Crystal, Case, Method, Remark, "lg θ_eq for molecular adsorption at 250 °C, with no reactions considered"
"methylated amorphous SiO2 (a model of SiOCH), with 2.8 Si-CH3 and 1.4 OH per nm²", "Mo(C6H6)2 adsorbed, 1.45 nm² cell, gas at 10 Pa", transition-state theory on HSE06-D3(BJ)//r2SCAN+rVV10, not checked against measurements; a structure isn't fully relaxed; one patch of a glass that a learned potential made; the slab may have a lower form, -5.7